First-principles data

Task: estimate the HSE06 ΔSCF result for a Si atom (bonded to 3 O at 1.62 to 1.64 Å and 1 Si at 2.42 Å; 1.3 Å into the amorphous SiO2 from the interface) in a stack of SiO$_{2}$/Si(001) (remark: atoms' shifts narrowly missed their lab check; one small model of the interface; the frozen core made Si's shifts 12% too large in test molecules; includes this model's interface dipole).
Answer: Si 2p binding energy shift relative to the average inside the Si layer 2.89 eV

Task: estimate the ωB97M(2)//PBE0-D3(BJ) result for the gas-phase reaction Cu(iPr-fmd) → Cu + iPr-fmd (iPr-fmd: N,N'-diisopropylformamidinato) (remark: not checked against measurements).
Answer: enthalpy of bond dissociation at 298 K 282.3 kJ mol⁻¹

Task: estimate the scalar-relativistic r²SCAN result for a two-atom system of uncharged Zr and Tl in free space (lowest-lying state found, unrestricted orbitals).
Answer: ⟨S**2⟩ at r = 0.35 Å 0.75, ⟨S**2⟩ at r = 0.4 Å 3.89, ⟨S**2⟩ at r = 0.45 Å 15.75, ⟨S**2⟩ at r = 0.5 Å 3.76, ⟨S**2⟩ at r = 0.6 Å 3.77 and ⟨S**2⟩ at r = 0.7 Å 3.76

Task: estimate the LAK on r²SCAN geometries result for an O atom (bonded to 3 In; 2.80 Å from the defect) at an O vacancy (charge +2; the missing O was bonded to 3 In and 1 Zn; nearest metals In at 2.4 Å, Zn at 2.5 Å, In at 2.6 Å, In at 2.6 Å and In at 3.4 Å) in amorphous In-Ga-Zn oxide (In:Ga:Zn = 2:1:1) (remark: such values missed their lab check; a learned potential made the glass).
Answer: ¹⁷O C_Q 4.83 MHz

Task: estimate the transition-state theory with Eckart tunneling on ωB97M-V//ωB97X-D3(BJ) result for the gas-phase protolysis SiH2I2 + N2H4 → SiH2INHNH2 + HI (remark: this method missed its lab check on rates).
Answer: log10 of the reaction efficiency k/k$_{coll}$ at 100 °C in the high-pressure limit -6.3, log10 of the reaction efficiency k/k$_{coll}$ at 200 °C in the high-pressure limit -6.1, log10 of the reaction efficiency k/k$_{coll}$ at 300 °C in the high-pressure limit -6.0 and log10 of the reaction efficiency k/k$_{coll}$ at 400 °C in the high-pressure limit -5.8

Q: What does rev-vdW-DF2//r²SCAN+rVV10 give for diethyl disulfide adsorbed on amorphous Al$_{2}$O$_{3}$ with 7.2×10¹⁴ OH/cm² (1.11 nm² periodic slab model) (remark: not checked against measurements; one patch of a glass that a learned potential made; the slab has a lower form)?
A: The molecular adsorption energy, E(surface + molecule) − E(surface) − E(molecule) is -1.02 eV.

Q: What does r²SCAN+rVV10 give for anatase TiO$_{2}$ co-doped with 1 La on Ti and 1 F on O sites per 8 formula units (lowest-energy arrangement identified, unstressed, Cm, a ≤ b in the ideal anatase setting) (remark: not checked against measurements; functionals give different space groups; includes local shifts around the defects)?
A: The avg. Ti polar shift ∥ a is 0.030 Å, the average Ti polar off-centering along b is 0.000 Å and the mean polar displacement Δ_Ti along c is 0.068 Å.

Task: estimate the LAK on r²SCAN geometries result for a Ga atom (bonded to 4 O at 1.80 to 1.90 Å) in amorphous oxide with a metal composition of In:Ga:Zn = 5:1:3 (quenched structure 1, no defects) (remark: such values missed their lab check; a learned potential made the glass; the sign means little, as η is near 1).
Answer: NQCC C_Q for Ga-71 18.5 MHz